[OFR2] trigonal RbLiGeF₆ (112̄0) surface (P312), film 10.4 angstroms in thickness: ionisation energy = 6.63 eV
[GGA-PBEsol] tetragonal Mg₄Sc₅Al intermetallic (P4/mmm): c33 = 67.51 GPa, c44 = 64.92 GPa, VRH Poisson's ratio = 0.263, longitudinal acoustic velocity (polycrystalline average) = 6.077 km/s, speed of sound (shear waves, polycrystal) = 3.447 km/s, Debye temperature (elastic) = 408.7 K
[MACE-MPA-0 (machine-learned potential)] rhombohedral Rh₂Cu₂Zn₃ intermetallic (R3̄m), (0001) surface plane, film 6.0 angstroms in thickness: surface energy per unit area = 1.31 J/m2
[r2SCAN meta-GGA] orthorhombic CoNi₃Cu₂Al₆ intermetallic (Amm2): N(E) within ~0.4 eV of E_F = 0.373 states/eV per atom
[TM] trigonal Hf₅ZrC₄N₂ (P3m1), substitutional sulfur on the carbon site (site 1 of 4), 1 of 16 replaced: N(E) within ~0.4 eV of E_F = 0.199 states/eV per atom
[HSE06 hybrid DFT] ScInGaN3 (Cc), Cd substituting for Sc, 1 in 6: calculated largest gap near E_F = 1.760 eV, calculated HOMO-LUMO energy gap ΔE_HL = 0.797 eV, total spin moment m_s of the cell = 1 μ_B, largest on-site spin moment = 0.524 μ_B
[GGA-PBEsol] TiVWMn (F-43m), (110) surface, 6.4 Å film: surface energy per unit area = 2.96 J/m2
[AM05] rhombohedral YZr₂Cu₉ intermetallic (R3̄m), neutral vacancy on the copper sublattice (site 2 of 3), supercell of 36 atoms: N(E) within ~0.4 eV of E_F = 0.751 states/eV per atom